Relaxed structures from a DFT study of these cases:
- a 2-atom Pt cluster on β-Si3N4(10-10) with 4.5 NH2 and 4.5 NH per nm²
- a single Pt adatom on β-Si3N4(10-10) with 4.5 NH2 and 4.5 NH per nm²
- a 3-atom Pt cluster on β-Si3N4(10-10) with 4.5 NH2 and 4.5 NH per nm²
- a 4-atom Pt cluster on β-Si3N4(10-10) with 4.5 NH2 and 4.5 NH per nm²
- a 5-atom Pt cluster on β-Si3N4(10-10) with 4.5 NH2 and 4.5 NH per nm²
- a 6-atom Pt cluster on β-Si3N4(10-10) with 4.5 NH2 and 4.5 NH per nm²

They can include metastable forms and reference structures, such as a clean host or a free molecule. Learned potentials proposed many of the starting structures, and made any amorphous part.

A slab (H30N54Pt6Si36), relaxed in r2SCAN+rVV10 with the first 48 atoms held:
126
Lattice="11.5584 0 0 -1.5723 11.451 0 0 0 27.6" pbc="T T F"
H 10.956 0.417 2
H 8.768 2.326 2
H 6.58 4.234 2
H 4.391 6.142 2
H 2.203 8.051 2
H 0.014 9.96 2
H 4.838 0.961 3.159
H 2.649 2.87 3.159
H 0.461 4.778 3.159
H 9.831 6.686 3.159
H 7.642 8.595 3.159
H 5.454 10.504 3.159
Si 10.872 0.317 3.477
Si 8.683 2.225 3.477
Si 6.495 4.134 3.477
Si 4.306 6.042 3.477
Si 2.118 7.951 3.477
Si -0.071 9.859 3.477
N 5.232 0.477 3.956
N 9.247 0.663 3.975
N 3.044 2.386 3.956
N 7.058 2.571 3.975
N 0.855 4.294 3.956
N 4.87 4.48 3.975
N 10.225 6.203 3.956
N 2.681 6.388 3.975
N 8.037 8.111 3.956
N 0.493 8.297 3.975
N 5.848 10.02 3.956
N 9.863 10.205 3.975
N 0.355 1.511 4.179
N 9.725 3.42 4.179
N 7.536 5.328 4.179
N 5.348 7.237 4.179
N 3.159 9.145 4.179
N 0.971 11.054 4.179
Si 1.998 1.186 4.629
Si -0.19 3.095 4.629
Si 9.18 5.004 4.629
Si 6.991 6.912 4.629
Si 4.803 8.82 4.629
Si 2.614 10.729 4.629
Si 6.138 1.516 4.997
Si 3.95 3.425 4.997
Si 1.761 5.333 4.997
Si -0.427 7.242 4.997
Si 8.943 9.15 4.997
Si 6.754 11.059 4.997
N 5.06 2.51 5.93
N 2.874 4.411 5.934
N 0.682 6.306 5.947
N 10.057 8.215 5.946
N 7.271 0.601 5.952
N 7.88 10.149 5.963
N 4.905 8.922 6.347
N 2.132 1.319 6.357
N -0.115 3.197 6.364
N 9.255 5.091 6.369
N 7.079 6.997 6.367
N 2.728 10.84 6.352
Si 3.205 0.334 7.292
Si 1.002 2.235 7.277
Si 10.367 4.172 7.325
Si 8.202 6.086 7.326
Si 6.022 8.018 7.304
Si 3.855 9.92 7.328
Si 5.202 2.655 7.636
Si 3.012 4.565 7.639
Si 7.352 0.663 7.711
Si 0.793 6.436 7.671
Si 10.172 8.341 7.678
Si 7.994 10.269 7.709
N 6.814 2.288 8.073
N 4.649 4.244 8.069
N 2.427 6.089 8.154
N 0.24 7.984 8.166
N 9.63 9.904 8.152
N 9.011 0.396 8.263
N 0.083 1.192 8.266
N 4.146 1.429 8.311
N 1.924 3.334 8.302
N -0.214 5.19 8.299
N 9.136 7.124 8.309
N 2.892 8.836 8.286
N 6.947 9.05 8.316
N 0.721 10.739 8.297
N 4.748 10.939 8.339
N 9.453 3.169 8.429
N 7.304 5.059 8.438
N 5.095 6.983 8.355
Si 7.795 3.453 8.833
Si 5.661 5.427 8.816
Si 3.457 7.315 8.819
Si 1.288 9.2 8.828
Si -0.892 11.113 8.84
Si 10.092 1.616 8.873
H 1.244 3.835 8.889
H 4.733 0.839 8.951
H 8.704 7.37 9.189
H 6.457 9.322 9.163
H -0.529 5.309 9.255
Pt 2.829 2.155 9.782
Pt 4.274 11.081 10.347
N 7.344 3.115 10.537
N 3.345 7.115 10.532
N 1.057 9.146 10.527
N -1.172 11.034 10.53
N 10.374 1.822 10.641
N 5.557 5.362 10.594
H 7.292 2.103 10.715
H 4.781 5.975 10.895
H 2.627 6.513 10.912
H -0.912 10.127 10.902
H 0.933 0.292 11.046
H 6.406 5.708 11.033
H 1.085 8.243 10.975
H 1.636 9.803 11.047
H 10.482 0.905 11.084
H 9.63 2.328 11.109
Pt 5.157 3.379 11.117
H 3.487 7.939 11.104
Pt 0.782 2.692 11.207
H 7.844 3.563 11.299
Pt 4.253 1.105 11.61
H 4.062 10.976 11.934
Pt 2.94 3.188 12.343

A slab (H30N54Pt6Si36), relaxed in PBEsol with the first 48 atoms held:
126
Lattice="11.5584 0 0 -1.5723 11.451 0 0 0 27.6" pbc="T T F"
H 10.956 0.417 2
H 8.768 2.326 2
H 6.58 4.234 2
H 4.391 6.142 2
H 2.203 8.051 2
H 0.014 9.96 2
H 4.838 0.961 3.159
H 2.649 2.87 3.159
H 0.461 4.778 3.159
H 9.831 6.686 3.159
H 7.642 8.595 3.159
H 5.454 10.504 3.159
Si 10.872 0.317 3.477
Si 8.683 2.225 3.477
Si 6.495 4.134 3.477
Si 4.306 6.042 3.477
Si 2.118 7.951 3.477
Si -0.071 9.859 3.477
N 5.232 0.477 3.956
N 9.247 0.663 3.975
N 3.044 2.386 3.956
N 7.058 2.571 3.975
N 0.855 4.294 3.956
N 4.87 4.48 3.975
N 10.225 6.203 3.956
N 2.681 6.388 3.975
N 8.037 8.111 3.956
N 0.493 8.297 3.975
N 5.848 10.02 3.956
N 9.863 10.205 3.975
N 0.355 1.511 4.179
N 9.725 3.42 4.179
N 7.536 5.328 4.179
N 5.348 7.237 4.179
N 3.159 9.145 4.179
N 0.971 11.054 4.179
Si 1.998 1.186 4.629
Si -0.19 3.095 4.629
Si 9.18 5.004 4.629
Si 6.991 6.912 4.629
Si 4.803 8.82 4.629
Si 2.614 10.729 4.629
Si 6.138 1.516 4.997
Si 3.95 3.425 4.997
Si 1.761 5.333 4.997
Si -0.427 7.242 4.997
Si 8.943 9.15 4.997
Si 6.754 11.059 4.997
N 5.067 2.506 5.949
N 7.257 0.595 5.965
N 2.876 4.42 5.961
N 0.7 6.34 5.958
N 10.065 8.235 5.958
N 7.873 10.132 5.956
N 2.121 1.286 6.351
N -0.054 3.195 6.365
N 9.315 5.102 6.365
N 7.136 7.027 6.361
N 4.93 8.911 6.353
N 2.736 10.829 6.35
Si 3.261 0.385 7.308
Si 1.077 2.278 7.317
Si 10.456 4.208 7.318
Si 8.255 6.11 7.316
Si 6.069 8.017 7.32
Si 3.885 9.933 7.299
Si 7.38 0.721 7.712
Si 5.188 2.619 7.682
Si 3.007 4.538 7.694
Si 0.829 6.465 7.693
Si 10.204 8.369 7.687
Si 7.991 10.258 7.691
N 9.047 0.402 8.148
N 6.847 2.331 8.138
N 4.648 4.206 8.155
N 2.466 6.121 8.199
N 0.283 8.043 8.194
N 9.636 9.937 8.171
N 4.147 1.436 8.304
N 9.2 7.135 8.301
N 2.951 8.852 8.3
N 6.958 9.062 8.333
N 0.75 10.792 8.34
N 4.775 10.968 8.314
N 0.169 1.241 8.384
N 9.551 3.163 8.393
N 1.954 3.342 8.358
N 7.352 5.078 8.397
N -0.183 5.236 8.352
N 5.169 6.949 8.373
Si 10.091 1.583 8.816
Si 7.91 3.492 8.803
Si 5.704 5.375 8.841
Si 3.549 7.332 8.814
Si 1.363 9.258 8.8
Si -0.865 11.115 8.847
H 0.361 4.652 9.002
H 2.338 2.874 9.197
H 9.313 6.861 9.274
H 6.553 9.208 9.272
H 4.59 10.895 9.333
H 4.058 1.322 9.355
N 9.998 1.503 10.604
N 7.882 3.371 10.587
N 5.477 5.136 10.556
N 3.597 7.246 10.602
N 1.329 9.283 10.583
N -0.983 10.921 10.571
H 4.201 6.41 10.807
H 0.405 9.685 10.845
H 10.547 0.696 10.94
H 5.007 4.287 10.893
H 10.443 2.326 11.031
H 6.994 3.741 10.955
H 8.635 3.923 11.015
H 9.903 10.307 11.027
H 2.714 7.076 11.094
H 1.446 8.403 11.09
Pt 7.973 1.363 11.168
Pt 4.618 8.943 11.242
Pt 2.76 10.68 11.158
H -0.365 11.448 11.208
H 6.037 5.599 11.272
Pt 3.423 1.579 11.481
Pt 5.744 0.947 12.16
Pt 5.995 10.659 12.321

A slab (H30N54Pt6Si36), relaxed in rev-vdW-DF2 with the first 48 atoms held:
126
Lattice="11.5584 0 0 -1.5723 11.451 0 0 0 27.6" pbc="T T F"
H 10.956 0.417 2
H 8.768 2.326 2
H 6.58 4.234 2
H 4.391 6.142 2
H 2.203 8.051 2
H 0.014 9.96 2
H 4.838 0.961 3.159
H 2.649 2.87 3.159
H 0.461 4.778 3.159
H 9.831 6.686 3.159
H 7.642 8.595 3.159
H 5.454 10.504 3.159
Si 10.872 0.317 3.477
Si 8.683 2.225 3.477
Si 6.495 4.134 3.477
Si 4.306 6.042 3.477
Si 2.118 7.951 3.477
Si -0.071 9.859 3.477
N 5.232 0.477 3.956
N 9.247 0.663 3.975
N 3.044 2.386 3.956
N 7.058 2.571 3.975
N 0.855 4.294 3.956
N 4.87 4.48 3.975
N 10.225 6.203 3.956
N 2.681 6.388 3.975
N 8.037 8.111 3.956
N 0.493 8.297 3.975
N 5.848 10.02 3.956
N 9.863 10.205 3.975
N 0.355 1.511 4.179
N 9.725 3.42 4.179
N 7.536 5.328 4.179
N 5.348 7.237 4.179
N 3.159 9.145 4.179
N 0.971 11.054 4.179
Si 1.998 1.186 4.629
Si -0.19 3.095 4.629
Si 9.18 5.004 4.629
Si 6.991 6.912 4.629
Si 4.803 8.82 4.629
Si 2.614 10.729 4.629
Si 6.138 1.516 4.997
Si 3.95 3.425 4.997
Si 1.761 5.333 4.997
Si -0.427 7.242 4.997
Si 8.943 9.15 4.997
Si 6.754 11.059 4.997
N 7.257 0.597 5.969
N 5.066 2.505 5.952
N 2.872 4.419 5.963
N 0.694 6.335 5.963
N 10.063 8.23 5.96
N 7.87 10.132 5.96
N 2.109 1.285 6.356
N -0.068 3.194 6.368
N 9.305 5.112 6.371
N 7.11 7.022 6.364
N 4.916 8.914 6.36
N 2.723 10.829 6.356
Si 3.249 0.388 7.318
Si 1.067 2.284 7.324
Si 10.444 4.211 7.325
Si 8.239 6.117 7.324
Si 6.054 8.018 7.33
Si 3.872 9.937 7.311
Si 7.378 0.732 7.718
Si 5.186 2.629 7.688
Si 3.002 4.545 7.7
Si 0.829 6.474 7.699
Si 10.197 8.377 7.692
Si 7.986 10.267 7.698
N 9.043 0.412 8.166
N 6.846 2.342 8.153
N 4.646 4.216 8.153
N 2.464 6.132 8.206
N 0.28 8.055 8.195
N 9.632 9.947 8.169
N 4.149 1.438 8.308
N -0.199 5.255 8.339
N 9.166 7.163 8.305
N 2.943 8.871 8.334
N 6.947 9.07 8.342
N 4.769 10.978 8.321
N 0.163 1.255 8.407
N 9.542 3.179 8.416
N 1.955 3.344 8.353
N 7.338 5.097 8.421
N 5.157 6.965 8.404
N 0.743 10.809 8.372
Si 10.085 1.598 8.838
Si 7.9 3.513 8.827
Si 3.535 7.345 8.84
Si 1.349 9.268 8.826
Si 5.686 5.386 8.867
Si -0.88 11.125 8.866
H 2.278 2.92 9.235
H 0.185 4.779 9.156
H 4.055 1.337 9.349
H 9.028 7.1 9.312
H 6.545 9.219 9.28
H 4.573 10.925 9.335
N 9.985 1.538 10.63
N 7.864 3.396 10.614
N 5.437 5.119 10.573
N 3.549 7.267 10.632
N 1.297 9.293 10.612
N -1.051 10.891 10.583
H 4.949 4.276 10.899
H 4.111 6.422 10.865
H 0.375 9.689 10.873
H 10.506 0.729 10.989
H 6.979 3.764 10.981
H 8.614 3.948 11.049
H 9.784 10.3 10.989
H 10.43 2.359 11.058
H 2.652 7.127 11.107
H 1.4 8.417 11.124
Pt 7.95 1.379 11.247
Pt 2.736 10.703 11.239
H 5.946 5.6 11.314
Pt 4.621 8.95 11.329
H -0.516 11.439 11.266
Pt 3.398 1.632 11.572
Pt 5.725 0.968 12.278
Pt 6.01 10.668 12.436

A slab (H30N54Pt6Si36), relaxed in PBEsol with the first 48 atoms held:
126
Lattice="11.5584 0 0 -1.5723 11.451 0 0 0 27.6" pbc="T T F"
H 10.956 0.417 2
H 8.768 2.326 2
H 6.58 4.234 2
H 4.391 6.142 2
H 2.203 8.051 2
H 0.014 9.96 2
H 4.838 0.961 3.159
H 2.649 2.87 3.159
H 0.461 4.778 3.159
H 9.831 6.686 3.159
H 7.642 8.595 3.159
H 5.454 10.504 3.159
Si 10.872 0.317 3.477
Si 8.683 2.225 3.477
Si 6.495 4.134 3.477
Si 4.306 6.042 3.477
Si 2.118 7.951 3.477
Si -0.071 9.859 3.477
N 5.232 0.477 3.956
N 9.247 0.663 3.975
N 3.044 2.386 3.956
N 7.058 2.571 3.975
N 0.855 4.294 3.956
N 4.87 4.48 3.975
N 10.225 6.203 3.956
N 2.681 6.388 3.975
N 8.037 8.111 3.956
N 0.493 8.297 3.975
N 5.848 10.02 3.956
N 9.863 10.205 3.975
N 0.355 1.511 4.179
N 9.725 3.42 4.179
N 7.536 5.328 4.179
N 5.348 7.237 4.179
N 3.159 9.145 4.179
N 0.971 11.054 4.179
Si 1.998 1.186 4.629
Si -0.19 3.095 4.629
Si 9.18 5.004 4.629
Si 6.991 6.912 4.629
Si 4.803 8.82 4.629
Si 2.614 10.729 4.629
Si 6.138 1.516 4.997
Si 3.95 3.425 4.997
Si 1.761 5.333 4.997
Si -0.427 7.242 4.997
Si 8.943 9.15 4.997
Si 6.754 11.059 4.997
N 0.681 6.314 5.945
N 10.064 8.229 5.948
N 7.867 10.133 5.943
N 7.248 0.601 5.958
N 5.075 2.522 5.965
N 2.877 4.415 5.956
N 4.924 8.925 6.342
N 2.104 1.274 6.372
N -0.062 3.192 6.38
N 9.327 5.118 6.374
N 7.104 7.005 6.351
N 2.723 10.83 6.364
Si 3.237 0.371 7.33
Si 1.034 2.246 7.345
Si 10.403 4.16 7.335
Si 8.198 6.056 7.294
Si 6.028 7.998 7.303
Si 3.852 9.897 7.304
Si 7.366 0.717 7.697
Si 5.202 2.65 7.709
Si 3.005 4.535 7.689
Si 0.832 6.486 7.661
Si 10.209 8.391 7.672
Si 7.97 10.249 7.676
N 9.008 0.374 8.134
N 0.317 8.083 8.071
N 9.626 9.943 8.12
N 6.83 2.29 8.226
N 4.626 4.214 8.215
N 2.424 6.098 8.16
N 4.134 1.445 8.337
N 1.915 3.351 8.346
N 7.288 5.018 8.313
N 5.082 6.945 8.296
N 9.114 7.152 8.328
N 2.94 8.835 8.313
N 6.961 9.024 8.295
N 4.739 10.96 8.332
N 9.519 3.108 8.373
N -0.228 5.254 8.39
N 0.758 10.811 8.435
N 0.148 1.226 8.463
Si 3.487 7.284 8.84
Si 10.037 1.537 8.888
Si 7.897 3.502 8.894
H 0.422 4.63 8.911
Si 5.705 5.442 8.872
H 8.405 7.626 8.938
Si 1.347 9.244 8.882
Si -0.89 11.079 8.886
H 4.532 0.966 9.148
H 2.306 2.886 9.17
H 5.054 10.539 9.212
H 6.894 8.923 9.352
Pt 10.186 6.313 9.895
N 3.381 7.124 10.546
N 9.709 1.292 10.558
N 7.792 3.575 10.619
N 5.719 5.354 10.637
N 1.607 9.375 10.635
N -1.088 10.676 10.616
H 9.443 0.311 10.802
H 9.452 10.432 10.837
H 8.377 4.366 10.949
H 6.349 4.559 10.929
H 1.824 10.329 10.937
H 2.645 6.589 11.012
Pt 6.583 7.191 11.015
H 2.338 8.716 10.961
H 8.136 2.71 11.053
H 4.796 5.273 11.076
H 4.219 7.346 11.126
Pt -0.339 8.777 11.156
H 10.268 1.727 11.292
H -0.783 11.381 11.296
Pt 7.413 9.517 11.568
Pt 9.059 7.671 11.672
Pt -0.311 6.441 12.153

A slab (H30N54Pt6Si36), relaxed in rev-vdW-DF2 with the first 48 atoms held:
126
Lattice="11.5584 0 0 -1.5723 11.451 0 0 0 27.6" pbc="T T F"
H 10.956 0.417 2
H 8.768 2.326 2
H 6.58 4.234 2
H 4.391 6.142 2
H 2.203 8.051 2
H 0.014 9.96 2
H 4.838 0.961 3.159
H 2.649 2.87 3.159
H 0.461 4.778 3.159
H 9.831 6.686 3.159
H 7.642 8.595 3.159
H 5.454 10.504 3.159
Si 10.872 0.317 3.477
Si 8.683 2.225 3.477
Si 6.495 4.134 3.477
Si 4.306 6.042 3.477
Si 2.118 7.951 3.477
Si -0.071 9.859 3.477
N 5.232 0.477 3.956
N 9.247 0.663 3.975
N 3.044 2.386 3.956
N 7.058 2.571 3.975
N 0.855 4.294 3.956
N 4.87 4.48 3.975
N 10.225 6.203 3.956
N 2.681 6.388 3.975
N 8.037 8.111 3.956
N 0.493 8.297 3.975
N 5.848 10.02 3.956
N 9.863 10.205 3.975
N 0.355 1.511 4.179
N 9.725 3.42 4.179
N 7.536 5.328 4.179
N 5.348 7.237 4.179
N 3.159 9.145 4.179
N 0.971 11.054 4.179
Si 1.998 1.186 4.629
Si -0.19 3.095 4.629
Si 9.18 5.004 4.629
Si 6.991 6.912 4.629
Si 4.803 8.82 4.629
Si 2.614 10.729 4.629
Si 6.138 1.516 4.997
Si 3.95 3.425 4.997
Si 1.761 5.333 4.997
Si -0.427 7.242 4.997
Si 8.943 9.15 4.997
Si 6.754 11.059 4.997
N 0.679 6.315 5.946
N 7.867 10.132 5.948
N 7.247 0.6 5.962
N 5.072 2.518 5.968
N 2.873 4.41 5.958
N 10.064 8.229 5.953
N 4.919 8.919 6.348
N 2.102 1.273 6.374
N -0.067 3.19 6.382
N 9.321 5.119 6.38
N 7.098 7.001 6.359
N 2.721 10.827 6.367
Si 3.236 0.37 7.335
Si 1.035 2.249 7.349
Si 10.402 4.161 7.341
Si 8.196 6.058 7.308
Si 6.023 7.996 7.316
Si 3.852 9.897 7.314
Si 7.373 0.723 7.705
Si 5.208 2.653 7.715
Si 3.009 4.539 7.693
Si 0.837 6.494 7.663
Si 10.216 8.398 7.679
Si 7.975 10.256 7.684
N 9.017 0.383 8.145
N 2.432 6.107 8.145
N 0.323 8.091 8.093
N 9.63 9.947 8.14
N 6.838 2.298 8.228
N 4.633 4.22 8.217
N 4.136 1.448 8.334
N 1.918 3.356 8.347
N 5.089 6.954 8.338
N 9.12 7.156 8.343
N 2.947 8.842 8.339
N 6.964 9.027 8.303
N 4.748 10.961 8.332
N 9.523 3.121 8.398
N 7.297 5.032 8.354
N -0.227 5.263 8.389
N 0.759 10.816 8.447
N 0.153 1.235 8.474
Si 10.043 1.548 8.907
Si 7.897 3.505 8.923
H 0.401 4.651 8.938
Si 5.704 5.441 8.899
Si 3.483 7.284 8.86
Si 1.358 9.255 8.91
Si -0.885 11.09 8.901
H 8.42 7.63 8.952
H 4.44 1.038 9.217
H 2.25 2.933 9.216
H 5.002 10.584 9.25
H 6.877 8.94 9.348
Pt 10.19 6.307 9.945
N 9.732 1.306 10.58
N 7.757 3.539 10.647
N 3.316 7.043 10.552
N -1.067 10.706 10.642
N 5.672 5.359 10.668
N 1.639 9.464 10.663
H 9.448 0.347 10.856
H 1.797 10.438 10.935
H 9.485 10.481 10.88
H 8.317 4.314 11.038
H 6.251 4.557 10.995
H 2.463 6.669 10.978
H 2.379 8.866 11.045
H 8.061 2.665 11.084
H 4.728 5.316 11.067
Pt 6.564 7.201 11.117
H 4.038 7.362 11.215
Pt -0.307 8.791 11.226
H 10.261 1.777 11.313
H -0.75 11.422 11.305
Pt 9.077 7.673 11.745
Pt 7.412 9.531 11.689
Pt -0.257 6.423 12.201
